[DFT-r2SCAN] KNa(IO₃)₂ (space group Pc, no. 7): highest piezoelectric charge constant in shear = 69.4 pC/N, maximum thickness-shear electromechanical coupling coefficient k² = 28.4 %
[DFT-r2SCAN] Na₅Ca₂Al(PO₄)₄ (space group Cc, no. 9): highest piezoelectric charge constant in shear = 15.0 pC/N, maximum thickness-shear electromechanical coupling coefficient k² = 6.9 %
[a symmetry test for piezoelectricity] cubic CsSnBr3 (space group Pm-3m): highest piezoelectric charge constant in shear = 0.0 pC/N